amorphous InGaZnO₄ surface with 6.9 OH groups per nm², band of the O-H stretch of OH bonded to Ga (one mode per cell) at the reacting site before the step O-H* + Si(OEt)4 → O-Si(OEt)3* + EtOH, simulation cell of 1.2 nm² by PBEsol (remark: one small patch, and a learned potential made the glass) -> bond length averaged over the stretching bonds 0.971 Å
4H-silicon carbide, Ge_Si–Ge_Si pair, 4H polytype, charge 0, on the Si site with 4 C at 1.89 to 1.90 Å, atom: C with 2 Si at 1.86 to 1.87 Å and 2 Ge at 1.94 to 1.95 Å, 1.9 Å from the defect by r²SCAN -> ground-state Bader charge of C -2.17 e, defect-induced change in the Bader charge on carbon 0.60 e
diffusive transport of scandium along the Rh(111)/TiN(111) coincidence interface (TiN terminated by Ti), coincidence-site match of 16:13 surface cells, θ = 13.9°, TiN strain -0.4%, -0.4% by PBEsol (remark: the same calculation in r2SCAN missed its lab check; an idealized interface; metastable, as the host can rebuild around the defect) -> Q ∥ [1̄01] (incl. any defect formation) 3.45 eV, Q ∥ [12̄1] (incl. any defect formation) 3.45 eV, minimum activation energy over directions, referenced to bulk diffusion -0.40 eV, activation energy of the triple product sδD_gb minus that of bulk diffusion (easiest direction) -0.46 eV
AlN(101̄0) with NH₂ and H coadsorbed one per site on all first-layer Al and N atoms respectively, band of the wag of NH2 bonded to Al (mixed with the rock of NH2 bonded to Al; the higher in wavenumber of 2 such; 3 modes per cell) at the reacting site after the step N-H* + MoO2Cl2 → N-MoO2Cl* + HCl, simulation cell of 0.9 nm² by PBEsol (remark: not checked against measurements; the product may have lower forms; rough, from few k-points) -> infrared intensity per cell, sum of the two in-plane polarizations 1200 km/mol
silicon, Se_Si–Fᵢ pair, M_tot = 0 μ_B at q = +1, M_tot = 1 μ_B at q = 0 by DD-r²SCAN (remark: it has rearranged away from the named sites; such values missed their lab check) -> vertical optical emission energy, conduction band to defect, charge +1 before capture 0.11 eV, vertical photoionisation energy for electron release from charge state 0 0.15 eV, vertical optical emission energy, defect to valence band, charge 0 before capture 0.99 eV, Franck-Condon photoionization energy for hole release from charge +1 1.04 eV
interstitially incorporated Ti in amorphous HfSiO₄, Fermi level at the middle of the band gap by HSE06 on r²SCAN geometries (remark: not checked against measurements; a learned potential made the glass) -> minimum-energy charge state q 3 e
silver replacing one silicon atom 2.3 Å beneath the tetragonal MoSi₂(110) surface terminated by molybdenum and silicon by rev-vdW-DF2 (remark: this method missed its lab check on pure metals; reference state: run without spin, though it may be magnetic) -> segregation energy relative to the equivalent site 4.5 Å below the surface (negative if this site is favored) 0.03 eV
ordered Hf₀.₅Zr₀.₅O₂ [Pc], C_O–Sc_Hf pair, polar orthorhombic phase, Hf and Zr in alternate (001) planes, charge -1, at a 3-fold site of O, C1 symmetry, local vibrational mode: the only one, mainly a stretch of O-C by HSE06 at r²SCAN's lattice (remark: its lab check passed, but had no case like this; may lie within the host's longitudinal optical band) -> harmonic vibrational frequency 879 cm-1
clean Pt(111), surface Pt atom (bonded to H and 9 Pt; level with the adsorbate-free surface's top heavy atom; one of 5 alike) beside reacted AsH3 (split into As (on Pt) and 3 × H (on Pt)), adsorption density 0.94 nm⁻² by r²SCAN ΔSCF on r²SCAN+rVV10 geometries (remark: its lab check passed, but had no case like this; other products may be lower) -> Pt 4f7/2 binding energy (referenced to the Fermi level, calibrated to one measured line) 70.92 eV, platinum 4f7/2 core-electron binding energy shift (ΔCEBE) from the same level in the substrate -0.14 eV, Pt 4f7/2 BE shift from the substrate line (initial-state part only) -0.34 eV, screening component of the substrate-referenced platinum 4f7/2 binding-energy shift 0.20 eV
Nb(CH3)3Cl2 adsorbed on Si-terminated NbSi2(10-12) precovered with 7.8 Cl per nm², 1.53 nm² cell by optB88-vdW//rev-vdW-DF2 (remark: the same calculation in rev-vdW-DF2 missed its lab check on clean surfaces; the surface itself rearranges; an adsorbed state may be short-lived; the layer has a lower arrangement that the search missed; it binds differently on the clean surface) -> ΔΔE_ads vs. clean surface (positive = weaker binding) 0.91 eV
amorphous In-Ga-Zn oxide (In:Ga:Zn = 1:1:2), Zn atom (bonded to 4 O; 3.53 Å from the defect) at an O vacancy holding one H (charge -1; as H on metal; the missing O was bonded to 1 In, 1 Ga and 2 Zn; nearest metals In at 2.0 Å, Zn at 2.0 Å, Zn at 2.1 Å, Ga at 2.2 Å and Zn at 3.4 Å) by r²SCAN (remark: such values missed their lab check; a learned potential made the glass; metals trap two of the electrons, and in HSE06 such forms are almost never as stable as charge +1; the sign means little, as η is near 1) -> ⁶⁷Zn quadrupole coupling constant (C_Q) 12.1 MHz, electric field gradient asymmetry parameter 0.99
monoclinic zirconia [P2₁/c], La_Zr–Ta_Zr pair, charge +1, spin 1/2, about C1 symmetry, nucleus: Zr with 7 O at 2.01 to 2.38 Å, 2.22 Å from the atom with the most spin by HSE06 (remark: hardly checked against measurements for such a metal; a lower, rearranged state exists; the isotropic part is numerically unsure by about 3 MHz; the isotropic part lacks core polarization) -> ⁹¹Zr isotropic hyperfine coupling constant 2.04 MHz
reaction Al(dmap)(CH3)2* → Al(dmap)(CH3)* + CH3* on Al/Cu-terminated η2-CuAl(001) (axes b < c < a), dmap: 1-dimethylamino-2-propoxide by harmonic transition-state theory on r²SCAN+rVV10//rev-vdW-DF2 (remark: the same calculation in rev-vdW-DF2 missed its lab check on barriers) -> log₁₀ of the forward rate constant kf (s⁻¹) at 200 °C 7.6, log₁₀ of the forward rate constant kf (s⁻¹) at 300 °C 8.6, log₁₀ of the forward rate constant kf (s⁻¹) at 400 °C 9.2, base-10 logarithm of the per-site reverse rate constant in s⁻¹ at 300 °C and unit coverages 7.2, log10 of the reactive sticking coefficient at 300 °C 0.0
sphalerite-type GaN with Sr and Ti occupying 4.17% and 4.17% of the cation sublattice, respectively, zero external stress, random alloy modelled by one Ga₄₄Sr₂Ti₂N₄₈ SQS by PBEsol (remark: not checked against measurements) -> unit-cell dimension a 4.543 Å
amorphous indium-gallium oxide (3:1 In:Ga), In atom (bonded to 4 O; 3.04 Å from the defect) at interstitial H (charge +1; as a hydroxyl; nearest metals In at 2.4 Å, In at 2.6 Å, Ga at 2.8 Å, In at 2.8 Å and In at 3.0 Å) by HSE06 on r²SCAN geometries (remark: such values missed their lab check, which had only other elements; a learned potential made the glass; includes a lasting rearrangement of the glass) -> C_Q(¹¹⁵In) 211 MHz
a Si dangling bond (backed by two Si and one Ge) near the interface of HfO2/SiO2 on Si0.75Ge0.25(001) strained to Si, 0.4 Å into the Si0.75Ge0.25 from interface 1, the upper (001) face of Si0.75Ge0.25 against SiO2, total charge 0, reaction: Si• + NH3 → Si-NH2 + H by HSE06 (remark: one path at one site in one model; the bonds that change differ from those named; the released atom ends up bonded, not free; not checked against measurements) -> initial-state energy relative to the isolated neutral dangling bond and gas-phase NH₃ -0.66 eV, energy at the top of the minimum-energy path relative to the unreacted neutral dangling bond and isolated NH₃ 0.90 eV
clean Al(111), band of the symmetric C-H stretch of CH3 bonded to Si (2 modes per cell) at the reacting site after the step SiMe3* → SiMe2* + Me* (earlier: SiMe3(NMe2) dissociates at its bond to NMe2), simulation cell of 1.1 nm² by rev-vdW-DF2 (remark: such values missed their lab check in r2SCAN+rVV10; the product may have lower forms) -> intensity-weighted band centre (harmonic) 2905 cm-1
amorphous In-Ga-Zn oxide (In:Ga:Zn = 1:4:1), O atom (bonded to 1 In and 2 Ga; 2.85 Å from the defect) at interstitial H (charge -1; as H on metal; nearest metals Ga at 1.6 Å, Ga at 2.1 Å, In at 3.1 Å, Ga at 3.3 Å and Ga at 3.4 Å) by HSE06 on r²SCAN geometries (remark: such values missed their lab check; a learned potential made the glass; usually not the lowest form at this charge; includes a lasting rearrangement of the glass) -> nuclear quadrupole coupling constant C_Q of ¹⁷O 5.53 MHz
an O vacancy in amorphous In-Ga-Zn oxide (In:Ga:Zn = 3:1:2), 168-atom sample no. 5 by HSE06 (relaxed in HSE06) + transition-state theory with r²SCAN prefactors (remark: a learned potential made the glass; not checked against measurements; the highest saddle's energy is only estimated) -> activation energy of the defect diffusion coefficient, charge +2, 100–400 °C 1.06 eV, Arrhenius pre-exponential of the diffusivity as log10(D0 in cm²/s), q = +2, T = 100–400 °C -1.2
niobium trialuminide [I4/mmm], Fe_Nb defect by r²SCAN -> Bader charge on Fe -0.78 e, atomic magnetic moment of iron 2.28 Bohr magnetons, relaxation volume -5.5 Å^3, shortest iron-aluminum distance 2.65 Å
Hf₂Si₂O₅N₂ (amorphous), reaction Si-O + HBr → Si-Br + H-O of one molecule with one Si-O bond, TS, one typical site with d(Si–O) = 1.67 Å and ∠Si–O–Si = 129° before reaction, attacked Si bound to 2 O + 2 N, leaving O to 2 Si by r²SCAN+rVV10 (remark: a learned potential made the glass; other bonds change too; the highest of 2 saddles) -> imaginary normal-mode frequency with the remainder of the glass matrix immobilized 129 cm-1, distance between the attacked Si and the leaving O 1.77 Å, distance of the molecule's bromine atom from the attacked silicon atom 3.01 Å, r(Br_mol···H_transferred) 1.58 Å, distance between the leaving O and the transferred H 1.34 Å
adsorbate-free In₂O₃(111) in the bixbyite structure, N atom (bonded to 2 C and Hf, and to In of the surface; one of 2 alike) of intact adsorbed Hf(NEtMe)4, adsorption density 0.56 nm⁻² by PBEsol ΔSCF on r²SCAN+rVV10 geometries (remark: its lab check passed, but had no case like this) -> N 1s BE (vs. E_vac of the adsorbate-free surface, one-point calibration to experiment) 403.65 eV
gaseous MoCp2(OH)2, name: bis(cyclopentadienyl)dihydroxomolybdenum by binary-encounter-Bethe (BEB) theory on G0W0 levels//ωB97X-D3(BJ) (remark: not checked against measurements) -> maximum total electron ionization cross section σ_max 35.4 Å², energy of the electron-impact ionisation cross-section maximum 74 eV
amorphous Ga-Zn oxide (Ga:Zn = 2:1), O atom (bonded to 2 Ga and 2 Zn; 2.54 Å from the defect) at an O vacancy holding one H (charge -1; as H on metal; the missing O was bonded to 2 Ga and 1 Zn; nearest metals Ga at 1.4 Å, Zn at 1.8 Å, Ga at 2.2 Å, Ga at 3.1 Å and Ga at 3.2 Å) by HSE06 on r²SCAN geometries (remark: such values missed their lab check; a learned potential made the glass; metals trap two of the electrons) -> nuclear quadrupole coupling constant C_Q of ¹⁷O -3.32 MHz
[Cu(C₆H₁₂NO₄)(H₂O)₂]+ in aqueous media, distorted octahedral, doublet, ligand bound by 2 alcohol OH, 1 amine N and 1 carboxyl O, protonated at coordinated alcohol O ×2; ligand, in any protonation state: bicinate by B3LYP-D4/C-PCM with no outer waters -> harmonic wavenumber of the highest-frequency mode 3821 cm-1
zinc-blende ZnS [F-43m], Li on Zn's site by r²SCAN with HSE06 band edges + a polaron self-interaction correction (remark: may be too deep; the host's gap may be too narrow; this method missed its lab check) -> (0/1-) charge transition level above the VBM 0.21 eV, (0/1-) charge transition level below the CBM 3.17 eV; vs measured: ZnS (phase not stated): defect level above the valence band = 150 meV, or 0.15 eV (for Li, acceptor)
clean Rh(111), C atom (bonded to O and Co, and to Rh of the surface; one of 3 alike) of intact adsorbed Co(CO)3(NO), adsorption density 1.01 nm⁻² by r²SCAN ΔSCF on r²SCAN+rVV10 geometries (remark: its lab check passed, but had no case like this; at best metastable, as a reacted form is lower) -> C 1s binding energy (referenced to the Fermi level, calibrated to one measured line) 285.79 eV
monoclinic HfO₂(1̄11) fluorinated to 18.3 F atoms/nm², F atom (bonded to C; F-C 1.35 Å) of intact adsorbed hexafluorobutadiene, adsorption density 0.76 nm⁻² by r²SCAN ΔSCF on r²SCAN+rVV10 geometries (remark: not checked against measurements; the surface is metastable, as it has a lower form) -> F 1s XPS chemical shift with respect to the F atom of gas-phase C₄F₆ that is bound to C and lies 1.35 Å from its non-hydrogen neighbour -0.64 eV, initial-state part of the F 1s shift (relative to F bonded to C in gaseous C4F6, 1.35 Å from its heavy neighbour) 0.26 eV, final-state (screening) part of the F 1s shift (relative to F bonded to C in gaseous C4F6, 1.35 Å from its heavy neighbour) -0.90 eV
ZnSe (F-43m) at a substitutional Br doping level of 6.9×10²⁰ cm⁻³ (Se-site dopant fraction x = 3.12%), neutral dopants in a periodic supercell, undoped r2SCAN lattice parameters by r²SCAN (remark: not checked against measurements; rough, as the carriers share unlike valleys) -> mean linear eigenstrain of the cell 0.436 %, Δa/a per unit doping concentration 6.35 Å^3, computed band gap change due to dopant-induced lattice strain alone -0.056 eV
an N vacancy near the interface of pseudomorphic Al0.5Ga0.5N on GaN(0001), 1.6 Å into the GaN from interface 1, the Ga face, (0001), of GaN against Al0.5Ga0.5N, at a site bonded to 4 Ga by HSE06 (remark: one site in one model; this method missed its lab check) -> isotropic part of the 69Ga hyperfine tensor at the atom with the largest spin, charge state 0 851.5 MHz
amorphous indium-gallium oxide (1:5 In:Ga), Ga atom (bonded to 5 O; to 4 O without the defect; 2.87 Å from the defect) at interstitial H (charge +1; as a hydroxyl; nearest metals Ga at 2.3 Å, Ga at 2.5 Å, Ga at 2.6 Å, Ga at 2.7 Å and Ga at 2.9 Å) by r²SCAN (remark: not checked against measurements; a learned potential made the glass; without the cell's charged background, about 0.2 eV higher per unit of positive charge; with the core hole its sign may differ) -> initial-state chemical shift of the Ga 1s binding energy from its mean in the defect-free film -0.03 eV, initial-state contribution to the Ga 1s binding energy shift, referenced to the same atom with no defect present 0.22 eV
β-silicon nitride [P6₃/m], Hf_Si–O_N pair, q = -3, 3-fold coordinated N site, host N–Si bond lengths 1.73–1.74 Å by r²SCAN (remark: such values missed their lab check) -> average change in nitrogen 1s binding energy from its perfect-crystal value for 2 atoms 2.5 Å from the defect center (initial-state approximation) -2.30 eV, average change in nitrogen 1s binding energy from its perfect-crystal value for 2 atoms 2.8 Å from the defect center (initial-state approximation) -1.80 eV, N 1s initial-state CLS (binding-energy scale, perfect-crystal reference) of one atom at a distance of 3.0 Å from the defect centre -2.13 eV, N 1s initial-state CLS (binding-energy scale, perfect-crystal reference) of one atom at a distance of 3.2 Å from the defect centre -1.01 eV, average change in nitrogen 1s binding energy from its perfect-crystal value for 2 atoms 3.3 Å from the defect center (initial-state approximation) -1.86 eV, N 1s binding energy shift from the defect-free crystal in the initial-state approximation, for one atom 3.7 Å from the defect centre (lower value of 2 site types at this distance) -1.46 eV